DFT results

compound, space group, case, method, remark, result, experiment
TiRuIrAl, P4mm, "+2% uniaxial strain along [110], other dimensions held", DFT (PBEsol), -, lowest optical-branch frequency at the BZ center (negative for an imaginary mode) 135.0 1/cm, -
Sb4STe5, "Pm, no. 6", -1.5% strain applied along the [001] axis, PBE+D3(BJ), doubtful: the gap is so narrow that the bands may be crossed or inverted, calculated band-gap energy 0.04 eV, -
CuI2, -, sheet, vdW-DF-C09, -, lowest optical-branch frequency at the BZ center (negative for an imaginary mode) 48.58 1/cm, -
RbThCuS3, "Cmcm, no. 63", -, DFT (r2SCAN), -, lowest optical-branch frequency at the BZ center (negative for an imaginary mode) 44.81 1/cm, -
HInO2, "Pa-3, no. 205", relaxed from Pa-3, SevenNet-l3i5 (machine-learned potential), -, heat of formation -1.34 eV/atom, -
FePtPdNi, "Pmm2, no. 25", -, MACE-MPA-0 (machine-learned potential), -, cell volume per atom 13.8 Å^3/atom, -
K2AgTlF6, Fm-3m, -, DFT (PBEsol), without LO-TO splitting, ω_max(Γ) 413 1/cm, -
LiCuS, "P6_3/mmc, no. 194", ε_biax = +1% in the (0001) plane, DFT (r2SCAN), without LO-TO splitting, ω_max(Γ) 359 1/cm, -
AlIn3N4, Cm, -, DFT (LDA), -, cell volume per atom 13.8 Å^3/atom, -
Mo6SbSe8, R-3, -, DFT (PBE), -, cell volume per atom 21.4 Å^3/atom, -
In3AlGa2P6, "P31m, no. 157", -, DFT (PBEsol), -, lowest optical-branch frequency at the BZ center (negative for an imaginary mode) 62.62 1/cm, -
TiFeTe4, "P2/m, no. 10", ε_biax = -2% in the (100) plane, rVV10, -, density of states within about 0.4 eV of the Fermi energy 0.760 states/eV per atom; maximum spin magnetic moment on a single atom 1.530 μ_B; total energy per atom referenced to zero strain 4.906 meV per atom; mean biaxial stress (tension positive) -1.360 GPa, -
H2InFeSe4, "Pm, no. 6", -, DFT (PBEsol), -, mean distance between the Se site and its first-shell neighbors 2.219 angstrom, -
Ga3AlP2As2, Amm2, +1.2% uniaxial strain along [010], DFT (r2SCAN), doubtful: it includes the strain energy of another functional's geometry, total energy per atom referenced to zero strain 2.802 meV per atom, -
GeSi3, P3m1, -, DFT (PBEsol), -, lattice constant a 3.863 angstrom; c-axis lattice parameter 6.383 angstrom; ρ 3.159 g/cc; mean nearest-neighbour distance 2.367 angstrom, -
CoPtNi2Al4, "I4/mmm, no. 139", -, SevenNet-l3i5 (machine-learned potential), -, lowest optical-branch frequency at the BZ center (negative for an imaginary mode) 78.97 1/cm, -
In2GaAlN4, P3m1, +0.8% biaxial strain in the (0001) plane, DFT (PBEsol), -, lattice constant a 3.358 angstrom; c-axis lattice parameter 21.78 angstrom; ρ 5.968 g/cc; mean nearest-neighbour distance 1.986 angstrom; shortest center-to-vertex distance in the Ga coordination polyhedron 1.925 angstrom; longest Ga bond length in the first coordination shell 2.027 angstrom, -
PtPdFe2, "C2/m, no. 12", -, LAK, -, density of states within about 0.2 eV of the Fermi energy 0.697 states/eV per atom; mean magnitude of the group velocity on the Fermi surface 4.162 10⁵ m/s; spin polarisation of the electronic states near the Fermi level -64.86 %; maximum spin magnetic moment on a single atom 3.165 μ_B, -
bismuth selenide (Bi2Se3), -, 2D form, DFT (LDA), -, "calculated direct gap E_g,dir 1.211 eV", -
c-zirconia, -, -, DFT (PBE), -, static ε_r 48.3, static permittivity = 29.3 (cubic)
Pb3SSeTe, P3m1, -, MACE-MPA-0 (machine-learned potential), -, cell volume per atom 30.9 Å^3/atom, -
potassium niobate (KNbO3), "Pm-3m, no. 221", ε_biax = +2% in the (001) plane, MACE-MPA-0 (machine-learned potential), without LO-TO splitting, ω_max(Γ) 447 1/cm, "unstrained KNbO3 (cubic, Pm-3m): highest zone-centre phonon = 815 cm⁻¹ (1180 K, LO3 mode, IR reflectance)"
In3Al3As3Bi2Sb, "Cm, no. 8", -, MS2, -, density of states within about 0.4 eV of the Fermi energy 0.100 states/eV per atom, -
ScGeBiSe4, -, 2D form, DFT (PBEsol), -, m_e* 0.23 m_e, -